Computed values

Within PW91, Ru2Rh (Cmcm) (-2.4% axial strain in the [100] direction) is found to have a density of states within about 0.2 eV of the Fermi level of 0.880 states/eV per atom. Experimentally, AlN (P63mc) has an electronic permittivity of 4.6. w-aluminium nitride was studied in PBE, where its lowest optical phonon at the zone centre (negative if imaginary) equals 237.2 cm⁻¹ and its mean electronic relative permittivity equals 4.542.